We ran r2SCAN+rVV10 on Cr2Se2S (C2/c) and found that its largest local moment is 2.84 μ_B, its μ_0M_s is 0.74 T and its energetic preference for ferromagnetism over the lowest-lying alternative ordering is 25 meV per magnetic atom.
We ran DFT (r2SCAN) on Co2Ni3In (P-3m1) (remark: the magnetic order is undecided) and found that its largest local moment is 2.14 μ_B, its μ_0M_s is 0.78 T, its abs(P(EF)) is 49 % and its energetic preference for ferromagnetism over the lowest-lying alternative ordering is 0.0 meV per magnetic atom.
We ran r2SCAN+rVV10 on MnBi2 (P-3m1) and found that its largest local moment is 3.81 μ_B, its μ_0M_s is 0.00 T, its abs(P(EF)) is 0.00 % and its energetic preference for ferromagnetism over the lowest-lying alternative ordering is -122 meV per magnetic atom.
We ran r2SCAN+rVV10 on CuTaF8 (P2_1/c) and found that its largest local moment is 1.17 μ_B, its μ_0M_s is 0.00 T and its energetic preference for ferromagnetism over the lowest-lying alternative ordering is -109 meV per magnetic atom.
We ran r2SCAN+rVV10 on Rh3V2O10 (P2_1/c) (remark: the magnetic order is undecided) and found that its largest local moment is 0.24 μ_B, its μ_0M_s is 0.08 T, its abs(P(EF)) is 81 % and its energetic preference for ferromagnetism over the lowest-lying alternative ordering is 0.0 meV per magnetic atom.
When VCrRh2 (I4/mmm) is calculated with DFT (r2SCAN), the largest local moment is 2.77 μ_B, the μ_0M_s is 0.00 T, the abs(P(EF)) is 0.00 % and the energetic preference for ferromagnetism over the lowest-lying alternative ordering is -52 meV per magnetic atom.
When Ba2SrFeN3 (R-3) is calculated with DFT (r2SCAN), the largest local moment is 1.60 μ_B and the energetic preference for ferromagnetism over the lowest-lying alternative ordering is -35 meV per magnetic atom.
When CsAg2F5 (C2/c) is calculated with DFT (r2SCAN), the largest local moment is 0.42 μ_B and the μ_0M_s is 0.00 T.
When Tl2Cu4Co2S5 (I4/mmm) is calculated with DFT (r2SCAN), the largest local moment is 1.99 μ_B, the μ_0M_s is 0.00 T, the abs(P(EF)) is 0.00 % and the energetic preference for ferromagnetism over the lowest-lying alternative ordering is -28.8 meV per magnetic atom.
When NaCa6Ni3O12 (C2) is calculated with r2SCANh, the largest local moment is 1.99 μ_B, the μ_0M_s is 0.00 T and the energetic preference for ferromagnetism over the lowest-lying alternative ordering is -1 meV per magnetic atom.
We ran r2SCAN+rVV10 on Fe3CoB2 (Fmm2) and found that its largest local moment is 2.54 μ_B, its μ_0M_s is 1.82 T, its abs(P(EF)) is 59 % and its energetic preference for ferromagnetism over the lowest-lying alternative ordering is 132 meV per magnetic atom.
When Zn2MnWS6 (C2/m) is calculated with r2SCAN+rVV10, the largest local moment is 3.48 μ_B, the μ_0M_s is 0.03 T, the abs(P(EF)) is 9 % and the energetic preference for ferromagnetism over the lowest-lying alternative ordering is -74 meV per magnetic atom.